Computed values

Calculations on Li₃Cu₃In₆Sn₂S₁₄ [#1] with DFT-HSE06 yield a calculated E_gap of 2.0 eV.

Calculations on MoNS [#166] with r2SCAN+rVV10 yield a shear modulus of elasticity of 48 GPa and a modulus of elasticity of 121 GPa.

Calculations on iron orthovanadate [#2] (double counting: following, bands: pbesol, kelvin: 600, wavelength: 633) with PBEsol+DMFT at 600 K with no U on the anions, paramagnetic, at long wavelengths yield a DMFT refractive index n in the long-wavelength limit of 2.84.

Calculations on Ag₂SnTeS₂ [#44] with r2SCAN+rVV10 yield a compression modulus of 52 GPa.